{"formula": "Be2MnF6", "sg": "I-42m", "xc": "DFT (PBE)", "formation energy from the elements [eV atom⁻¹]": -2.9}